DFT results

* hexagonal LaGdCd₆ in P6̄m2, hexagonal: hybrid DFT (HSE06) (remark: doubtful: it includes the strain energy of another functional's geometry) enthalpy of mixing ΔH_mix from the P63/mmc end members GdCd₃ and LaCd₃ 6.600 meV/atom